Relaxed structures from a DFT study of Ge at the (11-24)[1-100] symmetric tilt grain boundary in hcp Ru

They can include metastable forms and reference structures, such as a clean host or a free molecule. Learned potentials proposed many of the starting structures, and made any amorphous part.

A slab (Ru120, net moment 2.9 μB), relaxed in r2SCAN with the first 20 atoms held:
120
Lattice="4.6836 -6.8859 0 4.6836 6.8859 0 0 0 37.31" pbc="T T F"
Ru 4.282 -0.715 16.455
Ru 2.748 2.728 16.455
Ru 7.431 2.728 16.455
Ru 4.282 6.171 16.455
Ru 5.079 -5.176 17.073
Ru 1.951 -1.733 17.073
Ru 6.635 -1.733 17.073
Ru 5.079 1.71 17.073
Ru 4.288 -2.728 18.237
Ru 2.741 0.715 18.237
Ru 7.425 0.715 18.237
Ru 4.289 4.158 18.237
Ru 5.077 -5.18 19.399
Ru 1.953 -1.737 19.399
Ru 6.638 -1.737 19.399
Ru 5.076 1.706 19.399
Ru 4.279 -0.718 20.015
Ru 2.751 2.725 20.015
Ru 7.434 2.725 20.015
Ru 4.279 6.168 20.015
Ru 2.737 1.694 6.522
Ru 7.444 1.719 6.529
Ru 4.302 5.19 6.501
Ru 5.078 -6.186 7.234
Ru 1.932 -2.821 7.279
Ru 6.687 -2.775 7.33
Ru 5.042 0.733 7.277
Ru 4.322 -3.805 8.005
Ru 2.744 -0.37 8.029
Ru 7.388 -0.368 8
Ru 4.302 3.096 7.98
Ru 5.049 -1.421 8.808
Ru 1.946 1.996 8.882
Ru 6.616 1.988 8.884
Ru 5.085 5.464 8.872
Ru 4.295 -5.933 9.683
Ru 2.743 -2.511 9.69
Ru 7.426 -2.516 9.716
Ru 4.294 0.927 9.699
Ru 5.076 -3.569 10.534
Ru 1.963 -0.135 10.542
Ru 6.632 -0.138 10.54
Ru 5.066 3.323 10.544
Ru 4.297 -1.187 11.354
Ru 2.736 2.248 11.378
Ru 7.418 2.243 11.367
Ru 4.296 5.704 11.371
Ru 5.084 -5.686 12.214
Ru 1.948 -2.251 12.212
Ru 6.627 -2.247 12.22
Ru 5.087 1.198 12.219
Ru 4.299 -3.31 13.049
Ru 2.73 0.122 13.045
Ru 7.411 0.131 13.053
Ru 4.301 3.57 13.05
Ru 5.074 -0.923 13.898
Ru 1.956 2.521 13.901
Ru 6.638 2.521 13.903
Ru 5.078 5.965 13.899
Ru 4.259 -5.43 14.677
Ru 2.77 -1.987 14.675
Ru 7.455 -1.986 14.681
Ru 4.259 1.459 14.678
Ru 5.048 -3.055 15.613
Ru 1.984 0.388 15.611
Ru 6.666 0.386 15.611
Ru 5.048 3.832 15.616
Ru 5.046 -3.054 20.855
Ru 1.984 0.388 20.856
Ru 6.668 0.389 20.855
Ru 5.047 3.831 20.856
Ru 4.258 -5.436 21.794
Ru 2.77 -1.995 21.796
Ru 7.456 -1.995 21.796
Ru 4.26 1.448 21.796
Ru 5.075 -0.933 22.575
Ru 1.954 2.51 22.575
Ru 6.639 2.511 22.576
Ru 5.074 5.951 22.581
Ru 4.304 -3.318 23.426
Ru 2.726 0.127 23.426
Ru 7.412 0.123 23.431
Ru 4.304 3.565 23.43
Ru 5.082 -5.686 24.245
Ru 1.948 -2.238 24.246
Ru 6.63 -2.24 24.246
Ru 5.084 1.203 24.242
Ru 4.295 -1.199 25.104
Ru 7.421 2.242 25.108
Ru 2.735 2.253 25.103
Ru 4.295 5.69 25.112
Ru 5.079 -3.581 25.94
Ru 1.951 -0.134 25.939
Ru 6.638 -0.137 25.939
Ru 5.077 3.305 25.94
Ru 4.298 -5.96 26.778
Ru 2.735 -2.507 26.769
Ru 7.41 -2.516 26.776
Ru 4.296 0.923 26.765
Ru 5.073 -1.444 27.592
Ru 1.945 1.998 27.601
Ru 6.647 2.008 27.598
Ru 5.084 5.436 27.617
Ru 4.29 -3.839 28.448
Ru 2.74 -0.399 28.452
Ru 7.424 -0.386 28.455
Ru 4.283 3.062 28.455
Ru 5.056 -6.206 29.332
Ru 6.658 -2.756 29.32
Ru 1.985 -2.747 29.316
Ru 5.094 0.681 29.263
Ru 4.296 -1.658 30.114
Ru 2.713 1.744 30.105
Ru 7.405 1.744 30.051
Ru 4.303 5.177 30.074
Ru 5.067 -4.099 30.82
Ru 6.609 -0.66 30.831
Ru 2.005 -0.644 30.83
Ru 5.058 2.776 30.832
Ru 4.273 0.405 31.614

A slab (GeRu119, net moment 6.5 μB), relaxed in r2SCAN with the first 20 atoms held:
120
Lattice="4.6836 -6.8859 0 4.6836 6.8859 0 0 0 37.31" pbc="T T F"
Ru 4.282 -0.715 16.455
Ru 2.748 2.728 16.455
Ru 7.431 2.728 16.455
Ru 4.282 6.171 16.455
Ru 5.079 -5.176 17.073
Ru 1.951 -1.733 17.073
Ru 6.635 -1.733 17.073
Ru 5.079 1.71 17.073
Ru 4.288 -2.728 18.237
Ru 2.741 0.715 18.237
Ru 7.425 0.715 18.237
Ru 4.289 4.158 18.237
Ru 5.077 -5.18 19.399
Ru 1.953 -1.737 19.399
Ru 6.638 -1.737 19.399
Ru 5.076 1.706 19.399
Ru 4.279 -0.718 20.015
Ru 2.751 2.725 20.015
Ru 7.434 2.725 20.015
Ru 4.279 6.168 20.015
Ge 4.266 -1.728 6.494
Ru 2.719 1.725 6.489
Ru 7.438 1.654 6.494
Ru 4.278 5.194 6.484
Ru 5.069 -6.212 7.247
Ru 1.947 -2.804 7.245
Ru 5.047 0.709 7.236
Ru 6.671 -2.76 7.28
Ru 4.312 -3.833 7.98
Ru 2.707 -0.357 8.034
Ru 7.404 -0.364 8.015
Ru 4.297 3.089 7.968
Ru 5.089 -1.423 8.91
Ru 1.941 2.021 8.861
Ru 6.626 1.998 8.854
Ru 5.089 5.442 8.853
Ru 4.294 -5.944 9.693
Ru 2.739 -2.511 9.687
Ru 7.42 -2.508 9.704
Ru 4.296 0.933 9.69
Ru 5.07 -3.571 10.527
Ru 1.957 -0.137 10.543
Ru 5.071 3.31 10.534
Ru 6.645 -0.125 10.558
Ru 4.29 -1.189 11.379
Ru 2.734 2.249 11.365
Ru 7.419 2.248 11.361
Ru 4.299 5.698 11.365
Ru 5.087 -5.692 12.215
Ru 1.947 -2.249 12.207
Ru 6.626 -2.247 12.216
Ru 5.085 1.2 12.218
Ru 2.728 0.129 13.049
Ru 4.3 3.568 13.045
Ru 4.303 -3.31 13.052
Ru 7.415 0.132 13.057
Ru 5.076 -0.921 13.903
Ru 1.954 2.52 13.899
Ru 6.638 2.52 13.897
Ru 5.077 5.962 13.896
Ru 4.261 -5.429 14.677
Ru 2.769 -1.987 14.675
Ru 7.456 -1.986 14.68
Ru 4.258 1.459 14.679
Ru 5.047 -3.056 15.611
Ru 1.983 0.387 15.611
Ru 6.667 0.387 15.612
Ru 5.049 3.831 15.613
Ru 5.046 -3.054 20.855
Ru 1.984 0.388 20.855
Ru 6.668 0.388 20.854
Ru 5.046 3.832 20.855
Ru 4.259 -5.437 21.796
Ru 2.771 -1.994 21.796
Ru 7.455 -1.994 21.796
Ru 4.26 1.449 21.796
Ru 5.075 -0.932 22.577
Ru 1.956 2.511 22.577
Ru 6.64 2.511 22.577
Ru 5.075 5.954 22.577
Ru 4.304 -3.317 23.427
Ru 2.727 0.126 23.426
Ru 7.41 0.126 23.426
Ru 4.304 3.569 23.427
Ru 5.084 -5.683 24.243
Ru 1.947 -2.24 24.243
Ru 6.63 -2.24 24.243
Ru 5.084 1.203 24.243
Ru 4.295 -1.198 25.111
Ru 2.736 2.245 25.111
Ru 7.42 2.245 25.111
Ru 4.295 5.688 25.111
Ru 5.078 -3.579 25.938
Ru 1.953 -0.136 25.938
Ru 6.636 -0.136 25.938
Ru 5.078 3.307 25.938
Ru 4.3 -5.955 26.77
Ru 2.73 -2.512 26.77
Ru 7.413 -2.512 26.77
Ru 4.3 0.931 26.77
Ru 5.08 -1.442 27.603
Ru 1.95 2.001 27.603
Ru 6.634 2.001 27.603
Ru 5.08 5.444 27.603
Ru 4.288 -3.831 28.451
Ru 2.743 -0.389 28.452
Ru 7.426 -0.389 28.452
Ru 4.288 3.055 28.452
Ru 5.058 -6.192 29.32
Ru 1.971 -2.748 29.319
Ru 6.655 -2.748 29.319
Ru 5.058 0.694 29.32
Ru 4.313 -1.702 30.047
Ru 2.717 1.741 30.047
Ru 7.401 1.741 30.047
Ru 4.313 5.184 30.047
Ru 5.083 -4.108 30.817
Ru 1.948 -0.664 30.817
Ru 6.632 -0.664 30.817
Ru 5.083 2.778 30.817

A slab (GeRu119, net moment 1.5 μB), relaxed in r2SCAN with the first 20 atoms held:
120
Lattice="4.6836 -6.8859 0 4.6836 6.8859 0 0 0 37.31" pbc="T T F"
Ru 4.282 -0.715 16.455
Ru 2.748 2.728 16.455
Ru 7.431 2.728 16.455
Ru 4.282 6.171 16.455
Ru 5.079 -5.176 17.073
Ru 1.951 -1.733 17.073
Ru 6.635 -1.733 17.073
Ru 5.079 1.71 17.073
Ru 4.288 -2.728 18.237
Ru 2.741 0.715 18.237
Ru 7.425 0.715 18.237
Ru 4.289 4.158 18.237
Ru 5.077 -5.18 19.399
Ru 1.953 -1.737 19.399
Ru 6.638 -1.737 19.399
Ru 5.076 1.706 19.399
Ru 4.279 -0.718 20.015
Ru 2.751 2.725 20.015
Ru 7.434 2.725 20.015
Ru 4.279 6.168 20.015
Ru 2.734 1.694 6.519
Ru 7.444 1.719 6.529
Ru 4.3 5.191 6.501
Ru 5.078 -6.187 7.232
Ru 1.931 -2.82 7.278
Ru 6.687 -2.774 7.329
Ru 5.042 0.734 7.276
Ru 4.322 -3.805 8.005
Ru 2.744 -0.372 8.031
Ru 7.387 -0.368 8.002
Ru 4.301 3.097 7.986
Ru 5.05 -1.421 8.807
Ru 1.947 1.997 8.88
Ru 6.616 1.988 8.884
Ru 5.085 5.463 8.871
Ru 4.295 -5.933 9.683
Ru 2.743 -2.511 9.689
Ru 7.426 -2.515 9.716
Ru 4.294 0.928 9.698
Ru 5.076 -3.569 10.534
Ru 1.963 -0.136 10.541
Ru 6.632 -0.138 10.541
Ru 5.066 3.323 10.544
Ru 4.297 -1.187 11.354
Ru 2.736 2.249 11.379
Ru 7.418 2.243 11.367
Ru 4.296 5.705 11.371
Ru 5.084 -5.686 12.213
Ru 1.948 -2.251 12.212
Ru 6.626 -2.247 12.22
Ru 5.087 1.198 12.219
Ru 4.299 -3.31 13.049
Ru 2.73 0.122 13.045
Ru 7.411 0.131 13.053
Ru 4.301 3.57 13.051
Ru 5.074 -0.923 13.897
Ru 1.955 2.521 13.901
Ru 6.638 2.521 13.902
Ru 5.078 5.966 13.899
Ru 4.259 -5.43 14.677
Ru 2.77 -1.987 14.675
Ru 7.455 -1.986 14.681
Ru 4.259 1.459 14.678
Ru 5.048 -3.055 15.613
Ru 1.984 0.388 15.611
Ru 6.666 0.386 15.611
Ru 5.049 3.832 15.616
Ru 5.048 -3.055 20.855
Ru 1.983 0.388 20.855
Ru 6.668 0.389 20.855
Ru 5.046 3.832 20.856
Ru 4.259 -5.438 21.795
Ru 2.77 -1.994 21.798
Ru 7.455 -1.995 21.796
Ru 4.259 1.448 21.795
Ru 5.074 -0.932 22.577
Ru 1.956 2.51 22.579
Ru 6.64 2.513 22.574
Ru 5.075 5.953 22.578
Ru 4.304 -3.318 23.424
Ru 2.725 0.126 23.427
Ru 7.411 0.126 23.428
Ru 4.303 3.568 23.427
Ru 5.082 -5.685 24.246
Ru 1.946 -2.24 24.248
Ru 6.631 -2.238 24.243
Ru 5.085 1.204 24.238
Ru 4.295 -1.199 25.106
Ru 7.423 2.244 25.104
Ru 2.735 2.25 25.109
Ru 4.293 5.685 25.117
Ru 5.079 -3.583 25.933
Ru 1.953 -0.136 25.948
Ru 6.637 -0.137 25.94
Ru 5.073 3.309 25.942
Ru 4.292 0.925 26.747
Ru 4.3 -5.961 26.773
Ru 2.732 -2.508 26.774
Ru 7.411 -2.516 26.788
Ru 5.074 -1.438 27.599
Ru 1.944 1.999 27.596
Ru 6.649 2.014 27.583
Ru 5.081 5.431 27.62
Ru 4.291 -3.838 28.445
Ru 2.736 -0.397 28.467
Ru 7.422 -0.384 28.461
Ru 4.292 3.051 28.476
Ru 5.084 0.699 29.215
Ru 5.066 -6.21 29.331
Ru 1.987 -2.752 29.341
Ru 6.642 -2.731 29.336
Ru 7.419 1.759 30.035
Ru 4.316 -1.707 30.074
Ru 2.681 1.761 30.062
Ru 4.297 5.173 30.066
Ru 5.064 -4.116 30.821
Ru 1.932 -0.686 30.846
Ru 6.614 -0.617 30.848
Ru 5.11 2.746 30.863
Ge 4.18 0.351 31.605
